m-hafnia, Zr_Hf-V_O associate, on the O site with 3 Hf neighbours at a mean 2.08 Å, net spin 0 μB at charge +2 and 1 μB at charge +1
functional: DD-r²SCAN
remark: the host also self-traps holes; such values missed their lab check
emission width at 0 K (hole capture at charge +1): 0.53 eV